crystal	symmetry	theory	remark	result	experiment
ZrGeO$_4$ (zirconium germanate)	Cmmm	MACE-MPA-0 (machine-learned potential)	-	shear modulus (Hill average) 96.35 GPa; Young's modulus (Hill average) 248.4 GPa; Poisson's ratio (Hill average) 0.289; longitudinal speed of sound in a polycrystal 7.707 km/s; transverse speed of sound in a polycrystal 4.198 km/s; elastic Debye temperature 617.0 K	-
NbAu$_5$	Cmmm	DFT (PBEsol)	without LO-TO splitting	top optical phonon 171 cm-1	-
chalcopyrite CdGeP2	I-42d	MS-B86bl	-	energy of formation -0.09 eV/atom	formation enthalpy = -97.2 kJ/mol
LiCuGa$_2$Se$_4$	I$\bar{4}$2m	r2SCAN meta-GGA	without LO-TO splitting	top optical phonon 380 cm-1	-